Computed values

Formula  Symmetry  System  Theory  Result
Mn2Pd4SnSb  R-3m  -  PBEsol+DMFT  largest screened d-shell local moment in the paramagnetic phase 3.966 μ_B; largest instantaneous d-shell magnetic moment 4.042 μ_B
Y2ZrCo2(100) surface  Immm, #71  film 3.8 angstroms in thickness  PBEsol+DMFT  largest screened d-shell local moment in the paramagnetic phase 0.087 μ_B; largest instantaneous d-shell magnetic moment 1.440 μ_B; effective mass enhancement 1.099
SrMnNiAs2  I-4m2, #119  Fe(Mn), 1/5 substitution  PBEsol+DMFT  largest screened d-shell local moment in the paramagnetic phase 3.114 μ_B; largest instantaneous d-shell magnetic moment 3.382 μ_B
Sc3HfCo4  Pmmm, #47  -  PBEsol+DMFT  largest screened d-shell local moment in the paramagnetic phase 0.318 μ_B; largest instantaneous d-shell magnetic moment 1.446 μ_B
YCoSb2  P4/nmm  neutral Y vacancy, 32-atom cell  PBEsol+DMFT  largest screened d-shell local moment in the paramagnetic phase 0.539 μ_B; largest instantaneous d-shell magnetic moment 1.448 μ_B
Co4Pt3Pd  P4/mmm, #123  Ir(Pt) (site 1 of 2), 16.7% Ir-doped  PBEsol+DMFT  largest screened d-shell local moment in the paramagnetic phase 1.558 μ_B; largest instantaneous d-shell magnetic moment 1.883 μ_B
VNi2Ga  P6_3/mmc, #194  Vac(Ni) (q = 0), 32 atoms per supercell  PBEsol+DMFT  largest screened d-shell local moment in the paramagnetic phase 1.085 μ_B; largest instantaneous d-shell magnetic moment 2.224 μ_B
Ni3ZnN  Pm-3m, #221  -  PBEsol+DMFT  largest screened d-shell local moment in the paramagnetic phase 0.098 μ_B; largest instantaneous d-shell magnetic moment 1.016 μ_B